DFT results

CdPb₃Sn₂S₆ (space group Pm)
functional: PBE
remark: doubtful
mean distance to the nearest neighbour: 2.824 Å

ThCr2Si2-type BaPd₂As₂ (space group I4/mmm), (100) face, 8.9 Å film
functional: PBEsol
mean distance to the nearest neighbour: 2.625 Å
distance between the film's outermost nuclei: 6.991 Å
shortest distance between two atoms: 2.479 Å

kesterite Ag₂ZnSiSe₄, (100) face, 15.0 Å film
functional: PBE
mean distance to the nearest neighbour: 2.392 Å
distance between the film's outermost nuclei: 15.36 Å
shortest distance between two atoms: 2.216 Å

FeCoNi (space group Imm2), (010) face, 3.5 Å film
functional: PBEsol
mean distance to the nearest neighbour: 2.382 Å
distance between the film's outermost nuclei: 1.679 Å
shortest distance between two atoms: 2.378 Å

Ga2Ge2O7 (space group C2/c), (001) surface, 4.6 Å film
functional: PBE
mean distance to the nearest neighbour: 1.773 Å
distance between the film's outermost nuclei: 3.466 Å
shortest distance between two atoms: 1.760 Å

WMoSi₄ (space group Cmme), (110) face, 3.9 Å film
functional: PBE
mean distance to the nearest neighbour: 2.400 Å
distance between the film's outermost nuclei: 3.826 Å
shortest distance between two atoms: 2.342 Å

Si2GeN4 (space group P21/m), (010) surface, 6.0 Å film
functional: PBE
mean distance to the nearest neighbour: 1.698 Å
distance between the film's outermost nuclei: 4.967 Å
shortest distance between two atoms: 1.617 Å

HfVSi₄ (space group Amm2), (010) face, 7.1 Å film
functional: PBE
mean distance to the nearest neighbour: 2.481 Å
distance between the film's outermost nuclei: 6.032 Å
shortest distance between two atoms: 2.364 Å

Nb₂As₃P, (010) slab, about 8 Å thick (on the ordered crystal's own axes), with Bi for the outermost As
functional: PBEsol
mean distance to the nearest neighbour: 2.558 Å
height between the outermost atoms: 8.466 Å

PtNiSi₂ (space group Pmn2₁), (100) face, 5.2 Å film
functional: PBEsol
mean distance to the nearest neighbour: 2.289 Å
distance between the film's outermost nuclei: 3.397 Å
shortest distance between two atoms: 2.231 Å

BiSb₃S₃Te₃ (space group Cm), 2D sheet, 2 layers
functional: PBE+D3(BJ)
mean distance to the nearest neighbour: 2.689 Å
height between the outermost atoms: 16.69 Å
mean spacing of the layers: 9.372 Å

Bi₂Sb₂SeS₃Te₂ (space group Pm), 2D sheet, 1 layer
functional: PBE+D3(BJ)
mean distance to the nearest neighbour: 2.786 Å
height between the outermost atoms: 7.168 Å
lattice constant a: 4.081 Å
lattice constant b: 7.074 Å